Computed values

Calculations on the (001) facet of InCuSrS<sub>3</sub> (space group P2<sub>1</sub>/m) (8.1 Å film) with r²SCAN+D3(BJ)-ATM yield an electron affinity (EA) of 4.1 eV.